First-principles data

compound	space group	case	theory	electronic DOS in a window of about ±0.2 eV centered on the Fermi energy [states/eV per atom]
Mo<sub>3</sub>TiC<sub>4</sub>	No. 65	at the lattice parameters of Nb<sub>3</sub>TiC<sub>4</sub>	LDA (VWN)	0.551
ordered CdGe<sub>0.5</sub>Si<sub>0.5</sub>As<sub>2</sub>	No. 121	-	r2SCAN	0.124
ScTa<sub>2</sub>	No. 227	-	LDA	2.079
B<sub>4</sub>AlSb<sub>3</sub>As<sub>2</sub>	No. 44	-	HSE06	0.040